## clean (010) surface of β-Ga2O3, B atom (in B2H5; bonded to 4 H and B) of reacted B2H6 (split into B2H5 (on O) and H (on Ga)), coverage = 0.73/nm2
PBEsol ΔSCF on r²SCAN+rVV10 geometries results
remark: its lab check passed, but had no case like this; the surface is metastable, as it has a lower form; other products may be lower
core-level B 1s binding energy (from the vacuum level of the adsorbate-free surface, calibrated to one measured line): 195.59 eV

## pristine cobalt (0001) substrate, B atom (bonded to 3 Cl, and to 3 Co of the surface) of intact adsorbed BCl3, coverage = 1.19/nm2
r²SCAN ΔSCF on r²SCAN+rVV10 geometries results
remark: its lab check passed, but had no case like this; at best metastable, as a reacted form is lower
core-level B 1s binding energy (from the Fermi level, calibrated to one measured line): 191.50 eV

## aminated monoclinic HfO2(001) slab with 3.8 NH2 and 3.8 OH per nm², both in bridge sites, B atom (bonded to 3 Cl, and to O of the surface) of intact adsorbed BCl3, coverage = 0.95/nm2
PBEsol ΔSCF on r²SCAN+rVV10 geometries results
remark: its lab check passed, but had no case like this; the surface is metastable, as it has a lower form
core-level B 1s binding energy (from the vacuum level of the adsorbate-free surface, calibrated to one measured line): 197.30 eV

## hydroxylated α-Al2O3(0001) surface with 15.3 bridging OH groups per nm², B atom (in BCl; bonded to Cl, and to 3 O of the surface) of the adsorbed product of the step O-H* + O-BCl2* → (O)2BCl* + HCl (earlier: BCl3 binds at O-H and loses Cl as HCl), coverage = 0.73/nm2
PBEsol ΔSCF on r²SCAN+rVV10 geometries results
remark: its lab check passed, but had no case like this; the product may have lower forms
core-level B 1s binding energy (from the vacuum level of the adsorbate-free surface, calibrated to one measured line): 196.64 eV